Computed values

Q: What does r2SCAN give for the Ti2Ca2SrO7(1 1 0) surface (I4/mmm)?
A: The ionisation energy is 6.12 eV.

Task: estimate the r²SCAN+rVV10 result for the Bi14O34S5(2 0 -1) surface (C2).
Answer: ionisation energy 5.50 eV

Q: What does r2SCAN give for the CuCaP(10-12) surface (P6_3/mmc)?
A: The ionisation energy is 3.23 eV.

Q: What does r²SCAN+rVV10 give for the CuNaS2(0 0 1) surface (P2_1/c)?
A: The ionisation energy is 2.95 eV.

Q: What does r²SCAN+rVV10 give for the BiTl2SbTe4(01-18) surface (R-3m)?
A: The ionisation energy is 4.55 eV.

Q: What does r²SCAN+U give for the VMnCuO4(0 1 0) surface (Cmcm)?
A: The ionisation energy is 6.31 eV.

Q: What does r2SCAN give for the layered NbLiO2(0001) surface?
A: The ionisation energy is 1.30 eV.

Task: estimate the r2SCAN result for the CuK2P(1 0 0) surface (Cmcm).
Answer: ionisation energy 1.46 eV

Task: estimate the r2SCAN result for the rock-salt CaSe(1 0 0) surface.
Answer: ionisation energy 4.99 eV

Q: What does r2SCAN give for the AlAgTeSe(0 1 0) surface (Cc)?
A: The ionisation energy is 5.68 eV.

Q: What does r2SCAN give for the (1 0 -1) face of LSO (Lu2SiO5)?
A: The ionisation energy is 7.12 eV.

Task: estimate the r2SCAN result for the (1 1 0) face of diopside (MgCaSi2O6) (C2/c).
Answer: ionisation energy 7.34 eV